* NiCrO4 (Cmmm): r2SCAN meta-GGA (remark: the magnetic order is undecided) largest atomic moment 1.45 μB, magnetisation 0.43 T, size of the spin polarisation at Fermi level 98 %, lead of parallel spins over the best other order 4 meV per magnetic atom
* Li2PbMnF6 (R3): r²SCAN+U (remark: the magnetic order is undecided) largest atomic moment 4.27 μB, magnetisation 0.00 T, lead of parallel spins over the best other order 0.0 meV per magnetic atom
* ScHf3Cd4 (I4/mmm): r2SCAN meta-GGA (remark: the magnetic order is undecided) largest atomic moment 0.25 μB, magnetisation 0.06 T, size of the spin polarisation at Fermi level 33 %, lead of parallel spins over the best other order 1 meV per magnetic atom
* 4Hb-TaSe2 (P63/mmc): r2SCAN meta-GGA (remark: the magnetic order is undecided) largest atomic moment 0.35 μB, magnetisation 0.05 T, size of the spin polarisation at Fermi level 26 %, lead of parallel spins over the best other order 1 meV per magnetic atom
* ordered MnSe0.5S0.5 (P-6m2): r2SCAN meta-GGA largest atomic moment 4.27 μB, magnetisation 0.00 T, lead of parallel spins over the best other order -199 meV per magnetic atom
* V5S4 (I4/m): r2SCAN meta-GGA (remark: the magnetic order is undecided) largest atomic moment 0.05 μB, size of the spin polarisation at Fermi level 7 %
* LiCo2FeO4 (I-42m): r2SCAN meta-GGA largest atomic moment 3.51 μB, magnetisation 0.13 T, lead of parallel spins over the best other order -202 meV per magnetic atom
* YCo4P3 (P4/mmm): r2SCAN meta-GGA (remark: the magnetic order is undecided) largest atomic moment 0.44 μB, magnetisation 0.00 T, size of the spin polarisation at Fermi level 0.0 %, lead of parallel spins over the best other order -2 meV per magnetic atom
* HgNbTe2 (P-6m2): r²SCAN+rVV10 (remark: the magnetic order is undecided) largest atomic moment 0.62 μB, magnetisation 0.00 T, size of the spin polarisation at Fermi level 0.0 %, lead of parallel spins over the best other order -1 meV per magnetic atom
* Cr2S3 (C2/m): r²SCAN+rVV10 largest atomic moment 2.77 μB, magnetisation 0.00 T, lead of parallel spins over the best other order -25.3 meV per magnetic atom; vs expt.: Cr2S3 (hexagonal): ordered moment = 2.1 μB (for Cr, neutron diffraction)
* Sr2PtZnGe2 (Pmmn): r²SCAN+rVV10 largest atomic moment 0.11 μB, magnetisation 0.04 T, size of the spin polarisation at Fermi level 40 %
* Y3Co (Pnma): r2SCAN meta-GGA largest atomic moment 0.98 μB, magnetisation 0.00 T, size of the spin polarisation at Fermi level 0.0 %, lead of parallel spins over the best other order -19 meV per magnetic atom
* Cr2SeSBr2 (Pmm2): r²SCAN+rVV10 (remark: the magnetic order is undecided) largest atomic moment 2.90 μB, magnetisation 0.51 T, lead of parallel spins over the best other order 0.0 meV per magnetic atom
* Ti2Mn3NiC (P4/mmm): r2SCAN meta-GGA largest atomic moment 2.45 μB, magnetisation 0.68 T, size of the spin polarisation at Fermi level 58 %, lead of parallel spins over the best other order 21 meV per magnetic atom
* perovskite MnTiO3: r²SCAN+U largest atomic moment 4.19 μB, magnetisation 0.00 T, lead of parallel spins over the best other order -18 meV per magnetic atom; vs expt.: MnTiO3 (I, R-3): ordered moment = 4.55 μB (for Mn, neutron diffraction)
* Ti3NiH4 (P4/mmm): r2SCAN meta-GGA largest atomic moment 0.34 μB, magnetisation 0.18 T, size of the spin polarisation at Fermi level 3 %, lead of parallel spins over the best other order 15 meV per magnetic atom
* VO(OH)2 (Pmc21): r²SCAN+rVV10 largest atomic moment 0.69 μB, magnetisation 0.00 T, lead of parallel spins over the best other order -10 meV per magnetic atom
* MoIrSi (Pnma): r2SCAN meta-GGA largest atomic moment 0.61 μB, magnetisation 0.00 T, size of the spin polarisation at Fermi level 0.0 %, lead of parallel spins over the best other order -10 meV per magnetic atom
* BaMg2CoH8 (R-3m): r²SCAN+rVV10 largest atomic moment 0.66 μB, magnetisation 0.00 T, size of the spin polarisation at Fermi level 0.0 %, lead of parallel spins over the best other order -11 meV per magnetic atom
* Ca3Y5P4 (R-3m): r2SCAN meta-GGA (remark: the magnetic order is undecided) largest atomic moment 0.10 μB, magnetisation 0.01 T, size of the spin polarisation at Fermi level 15 %, lead of parallel spins over the best other order 0.0 meV per magnetic atom
* HgTi2Si2N5 (P-6m2): r²SCAN+rVV10 (remark: the magnetic order is undecided) largest atomic moment 0.10 μB, magnetisation 0.03 T, size of the spin polarisation at Fermi level 7 %, lead of parallel spins over the best other order 1.5 meV per magnetic atom
* Na3Sm2Tl4 (I4/mmm): r2SCAN meta-GGA (remark: 4f moments left out; the magnetic order is undecided) largest atomic moment 0.16 μB, magnetisation 0.03 T, size of the spin polarisation at Fermi level 12 %, lead of parallel spins over the best other order 7 meV per magnetic atom
* TiSCl (Pmmn): HSE06+D3 largest atomic moment 0.75 μB, magnetisation 0.00 T
* FeCN2 (P63/mmc): r2SCAN meta-GGA largest atomic moment 3.36 μB, magnetisation 0.00 T
* ScBr2 (P-3m1): r²SCAN+rVV10 largest atomic moment 0.22 μB, magnetisation 0.00 T, size of the spin polarisation at Fermi level 0.0 %, lead of parallel spins over the best other order -4 meV per magnetic atom
* CsMnBr4 (P4/mbm): r²SCAN+U+rVV10 largest atomic moment 4.04 μB, magnetisation 0.00 T, lead of parallel spins over the best other order -8 meV per magnetic atom
* Cr3SbSe6 (R-3): r²SCAN+rVV10 (remark: the magnetic order is undecided) largest atomic moment 2.93 μB, magnetisation 0.00 T, lead of parallel spins over the best other order -0.5 meV per magnetic atom
* CsAgF3 (I4/mcm): r2SCAN meta-GGA largest atomic moment 0.42 μB, magnetisation 0.00 T, lead of parallel spins over the best other order -26 meV per magnetic atom
* Ra2Pt2I (P63/mmc): r²SCAN+rVV10 (remark: the magnetic order is undecided) largest atomic moment 0.10 μB, magnetisation 0.01 T, size of the spin polarisation at Fermi level 28 %, lead of parallel spins over the best other order 1 meV per magnetic atom
* V14OsSb (R-3m): r2SCAN meta-GGA largest atomic moment 0.79 μB, magnetisation 0.00 T, size of the spin polarisation at Fermi level 0.0 %
* La4RuCuI2 (R-3m): r2SCAN meta-GGA largest atomic moment 0.19 μB, magnetisation 0.07 T, size of the spin polarisation at Fermi level 3 %, lead of parallel spins over the best other order 11 meV per magnetic atom
* La4AgCd3 (Im-3m): r2SCAN meta-GGA largest atomic moment 0.16 μB, magnetisation 0.07 T, size of the spin polarisation at Fermi level 27 %, lead of parallel spins over the best other order 10 meV per magnetic atom